When LiVCo2 (space group Fm-3m, cubic) is calculated with r2SCAN, the maximum atomic magnetic moment μ_max is 1.20 Bohr magnetons, the Js is 0.00 T and the absolute DOS spin polarization at EF is 0.00 %.